Calculated properties

1. ZnCdTe2 (space group P-4m2): HSE06 hybrid DFT (remark: doubtful: it includes the strain energy of another functional's geometry) energy relative to the composition-weighted average of CdTe and ZnTe in their F-43m forms 10.25 meV atom⁻¹